{"compound": "I41/amd Sn(110) on Fm-3m Co2FeSi(100)", "method": "r2SCAN+rVV10", "separation work [J m-2]": 3.12, "smallest cross-interface atomic separation [Å]": 2.51, "contact potential difference [eV]": 0.258}